First-principles data

Task: estimate the DFT (r2SCAN) result for monoclinic HfLa₂P₄Zr in No. 10.
Answer: maximum ρλ over the transport axes 18.2 ×10⁻¹⁶ Ω m²

Task: estimate the r²SCAN+U result for orthorhombic AlNi₂O₇Sr₂Y in No. 46.
Answer: E above hull 54 meV/atom and volumetric mass density 5.17 g/cc

Task: estimate the DFT (r2SCAN) result for CaHfRuO6 in P-31c.
Answer: density of states at the Fermi level with spin-orbit coupling 0.47 per eV per atom and SOC-corrected cohesive energy 5.84 eV atom⁻¹

Q: What does DFT (r2SCAN) give for tetragonal IrMo₂V₅ in No. 139?
A: The real relative permittivity (n² − k²) at 633 nm is -2.4 and the absorptive part ε2 of the complex permittivity for 633 nm light is 33.

Q: What does r²SCAN+rVV10 shifted to the HSE06 gap give for orthorhombic Ca₃PbTe₄ in No. 65?
A: The real part of the refractive index for E ∥ a at 589 nm is 3.01, the refractive index nb at 589 nm is 2.98 and the refractive index nc at 589 nm is 3.03.

Q: What does r²SCAN shifted to the HSE06 gap give for orthorhombic Ba₂HfOS₃ in No. 71?
A: The long-wavelength refractive index is 2.30, the ε_inf is 5.29, the refractive index at a wavelength of 589 nm is 2.42, the long-wavelength birefringence is 0.144, the birefringence at a wavelength of 589 nm is 0.197 and the direct absorption onset at α = 1 μm⁻¹ is 2.85 eV.

Q: What does DFT (r2SCAN) give for tetragonal Cs₂F₅Ga in No. 123?
A: The n(Cs 5p) per atom summed over filled states is 5.9, the DOS-weighted average of E − E_VBM over occupied Cs 5p states is -4.38 eV, the n(Ga 4s) per atom summed over filled states is 0.4, the DOS-weighted average of E − E_VBM over occupied Ga 4s states is -4.60 eV, the n(Ga 4p) per atom summed over filled states is 0.6 and the DOS-weighted average of E − E_VBM over occupied Ga 4p states is -2.96 eV.

Task: estimate the hybrid DFT (HSE06) result for monoclinic CsNaPaS₃ in No. 11.
Answer: calculated direct band gap 2.19 eV